Q: What does OFR2 give for a Sc dopant on a Ti site (Sc_Ti) in perovskite AlTi3C (1-in-24 replacement)?
A: The density of electronic states g(E) within roughly 0.4 eV on either side of the Fermi level is 0.659 states/eV per atom.

Q: What does GGA-PBEsol give for IrSn4 in P4/nbm?
A: The density of electronic states g(E) within roughly 0.4 eV on either side of the Fermi level is 0.358 states/eV per atom.